Simulation summary

r²SCAN predicts that inverse Heusler Fe2NiGa has a modulus of rigidity (G) of 83 GPa and a Young's modulus of 216 GPa.